We ran HSE06 on an O interstitial defect near the Al2SiO5–GaN(0001) interface (0.0 Å into the amorphous Al2SiO5 from interface 2, the N face, (000-1), of GaN against Al2SiO5, bonded to 1 Al + 3 Ga at charge +2, bonded to 1 Ga + 2 Si at charge -2, Fermi level at the VBM of GaN, against O2 molecules) (remark: one site in one model; includes a wider rearrangement of the stack; the defect moves or rebonds away from this site; its depth differs with its charge; not checked against measurements) and found that its formation energy (charge +2) is -3.24 eV. We ran r²SCAN on the Si_{O} defect in B4 zinc oxide and found that its Bader charge of the Si atom (defect charge +6) is 3.30 e, its Bader charge of the Si atom (defect charge +4) is 3.28 e and its Bader charge of the Si atom (defect charge +2) is 3.29 e. When the recoil ejection of SiO2(OH)2 from the surface of H-terminated Si0.5Ge0.5(100)-(2×1), one H per dimer atom, with added O at 13.1 nm⁻² (kick along the outward normal to the group SiO2(OH)2 as a whole with ligands that it shared with its neighbours, which has 1 O-Ge and 1 O-Si bonds to the surface and whose Si lies 1.80 Å below the highest atom, 1.22 nm² cell at 0 K, one trajectory after a recoil of 12.43 eV, the departing fragment being the kicked atoms with any ligands that hung on them, less any that have broken away) is calculated with r2SCAN molecular dynamics (remark: may be off, as the trajectory didn't conserve energy well), the force pulling the departing fragment back (at 11.8 fs) is 7.26 eV/Å, the force pulling the departing fragment back (at 23.8 fs) is 7.70 eV/Å, the force pulling the departing fragment back (at 40.3 fs) is 5.20 eV/Å, the force pulling the departing fragment back (at 65.54 fs) is 5.50 eV/Å, the force pulling the departing fragment back (at 112.96 fs) is -2.09 eV/Å and the force pulling the departing fragment back (at 164.82 fs) is 0.19 eV/Å. When a Ga atom (bonded to 5 O; 2.39 Å from the defect) at interstitial H (charge +1; as a hydroxyl; nearest metals Ga at 2.4 Å, In at 2.6 Å, In at 2.7 Å, In at 2.9 Å and Ga at 3.1 Å) in amorphous In-Ga oxide (In:Ga = 1:2) is calculated with LAK on r2SCAN geometries (remark: such values missed their lab check; a learned potential made the glass), the quadrupole coupling C_Q of ⁷¹Ga is -15.8 MHz. When the gas-phase dissociation SiMe2Ph → SiMePh + CH3 is calculated with CCSD(T)//ωB97X-D3(BJ) (remark: not checked against measurements), the bond dissociation energy at 0 K is 2.60 eV. When a C atom (bonded to 2 F and C; C-F 1.30 Å, C-C 1.34 Å) of intact adsorbed hexafluorobutadiene on amorphous Al2O3 with 7.2 F per nm² (coverage 0.90 per nm²) is calculated with PBEsol ΔSCF on r2SCAN+rVV10 geometries (remark: not checked against measurements; one small patch, and a learned potential made the glass; the surface is metastable, as it has a lower form), the core-level C 1s binding-energy shift (relative to C bonded to 2 F and C in gaseous C4F6) is 0.27 eV. We ran r²SCAN on an O vacancy filled by one H in amorphous In-Ga-Mg oxide, In:Ga:Mg atomic ratio 1:1:1 (12 electron-trapping sites sampled, Fermi level at the CBM) (remark: a learned potential made the glass; not checked against measurements) and found that its share of sites whose stable charge is +1 is 100 %. When a hydroxyl's O at interstitial H (charge +1) in a-In–Ga–Zn–O with cation ratio In:Ga:Zn = 5:1:3 is calculated with LAK with a full core hole on r2SCAN geometries (remark: such values missed their lab check; a learned potential made the glass; some sites aren't minima in HSE06; some sites include a lasting rearrangement of the glass), the shift of the centroid of the O K-edge absorption (relative to the same atom without the defect, mean over 25 sites) is 1.06 eV, the shift of the centroid of the O K-edge absorption (relative to the same atom without the defect, lowest of 25 sites) is 0.31 eV, the shift of the centroid of the O K-edge absorption (relative to the same atom without the defect, highest of 25 sites) is 1.51 eV, the scatter (1σ) of the shift of the centroid of the O K-edge absorption (over 25 sites) is 0.26 eV, the shift of the centroid of the O K-edge absorption (relative to the same atom without the defect, mean over the 8 sites where it's bonded to 2 In and 1 Zn) is 0.83 eV and the shift of the centroid of the O K-edge absorption (relative to the same atom without the defect, mean over the 7 sites where it's bonded to 3 In) is 1.19 eV. When the reaction H2O(g) → OH* + H* (dissociative adsorption; OH goes to the Ga atom and H to the As atom) at the two atoms of one dimer (bare Ga and bare As) on clean GaAs(001)-c(4×4)α (the dimer is the middle one of its block, 1.28 nm² cell) is calculated with r2SCAN+rVV10, the length of the new O-Ga bond in the product is 1.80 Å and the length of the new H-As bond in the product is 1.51 Å. When SiH2F adsorbed on Si-terminated HfSi(210) (axes b < c < a) is calculated with optB88-vdW//rev-vdW-DF2 (remark: the same calculation in rev-vdW-DF2 missed its lab check), the formation energy (against HF(g), SiH4(g) and H2(g)) is -2.06 eV. We ran r2SCAN+rVV10 on one H2O molecule in vitreous TiSi2O6 (most stable site in a single supercell, center 2.28 Å from the nearest unperturbed host atom, shortest guest–host distance d(H–O) = 1.63 Å, static) (remark: a learned potential made the glass; bonds of the glass change) and found that its harmonic wavenumber of the guest with the glass held still (7th highest mode) is 410 cm-1, its harmonic wavenumber of the guest with the glass held still (8th highest mode) is 260 cm-1 and its harmonic wavenumber of the guest with the glass held still (9th highest mode) is 190 cm-1. We ran r2SCAN with HSE06 band edges on the Er_{Mg} defect in MgSe4Zn3 (P-43m, no. 215) (alloy with ordered site occupancies, growth conditions best suited to forming the defect, μ_Er − μ_Er(elemental) = -2.82 eV, μ_Mg − μ_Mg(elemental) = -1.24 eV) (remark: the guest's 4f shell is frozen; not checked against measurements) and found that its formation energy with Fermi level at valence band top (charge +1) is -0.56 eV, its formation energy with Fermi level at valence band top (charge -1) is 5.16 eV and its formation energy with Fermi level in mid gap is 0.76 eV.